{"compound": "asymmetrical tilt grain boundary Σ3 (11-1)/(-1-15), rotation axis [1-10], in fcc Cu", "method": "r2SCAN meta-GGA", "remark": "a lower structure may exist", "shortest Cu-Cu distance [Å]": 2.41}